Simulation summary

DFT-r2SCAN run on Al at the fcc Rh Σ9 (221)[1-10] symmetric tilt GB, segregation site: most open Rh, boundary area per solute atom = 0.87 nm² (remark: this method missed its lab check) finished: segregation energy from a substitutional site in bulk Rh (negative if bound) = 0.07 eV